First-principles data

Compound & Space group & Theory & Bulk modulus B [GPa] \\
\hline
TiNi2B4 (titanium nickel boride) & Immm, orthorhombic & r2SCAN & 264 \\
Ag2MgMnO4 (silver magnesium manganese oxide) & P2/m, monoclinic & r2SCAN+U & 143 \\
NiSc7Br12 (nickel scandium bromide) & R-3, rhombohedral & r2SCAN+rVV10 & 32 \\
Rh6CuGa5 intermetallic & Cmmm, orthorhombic & r2SCAN & 214 \\
Ba8Ni7SnF32 (barium nickel tin fluoride) & P1, triclinic & r2SCAN+U & 63 \\
TcFe3Ga2 intermetallic & Cmmm, orthorhombic & r2SCAN & 160 \\
PrRhI (praseodymium rhodium iodide) & P-3m1, trigonal & r2SCAN+rVV10 & 39 \\
CsCl-type MgRh & Pm-3m, cubic & r2SCAN & 128 \\
Th3Rh7Be2 & R-3m & r2SCAN & 175 \\
MnFe3Ga2 intermetallic & C2/c, monoclinic & r2SCAN & 139 \\
ZrOTe & P4/nmm, tetragonal & r2SCAN+rVV10 & 56 \\
ErAgSn2 intermetallic & P4/mmm, tetragonal & r2SCAN+rVV10 & 77 \\